According to RPBE at r2SCAN's lattice, Mg on In's site next to O on P's site in zinc-blende InP (F-43m) (charge 0, C3v symmetry) has a length of the Mg–O bond at the defect center in a supercell of 64 lattice sites with single-k-point sampling of 2.102 Å.